With PBEsol+DMFT, we obtain for SrCaNiZn (space group R3m, rhombohedral) a largest screened d-shell local moment in the paramagnetic phase of 0.034 μ_B and a largest instantaneous d-shell magnetic moment of 0.832 μ_B.
Calculations on GdH2O2Cl (space group P21/m) with MS0 yield a largest atomic spin magnetic moment of 6.832 μ_B.